Computed values

Compound; Symmetry; Case; Theory; Lowest ω_opt(Γ) (< 0 if imaginary) [cm^-1]; one-third of the trace of the high-frequency dielectric tensor; Mean long-wavelength refractive index
TlGeSbCl6; P312, #149; on the lattice of TlGeSbBr6; r²SCAN; -142.2; 3.507; 1.873